CCHCC adsorbed on the Mo(110) surface
functional: rev-vdW-DF2
closest C(ads)–Mo(surf) contact: 2.07 Å
maximum C–C bond distance in the adsorbate: 1.45 Å
internal C-H bond length of the adsorbate: 1.10 Å